Q: What does r2SCAN give for cubic perovskite NbBaO3(310) (Pm-3m, No. 221)?
A: The surface energy per unit area is 1.46 J/m².